{"formula": "bare C54-TiSi₂(001) vs. a-SiO₂ (4.1 OH/nm²)", "case": "initial uptake of MoCl5 after the inhibitor butanal (100 Pa; a full layer wherever it stays), precursor at 10 Pa", "xc": "transition-state theory on r2SCAN+rVV10 (no better than guessing on published processes)", "remark": "this method missed its lab check on sticking probabilities; first steps on ideal surfaces, not a film's selectivity; one patch of a glass that a learned potential made; the slab has a lower form; this approach missed its lab check on selectivity", "log10 of the uptake rate on TiSi2(001) over that on SiO2 (250 °C)": 1.0}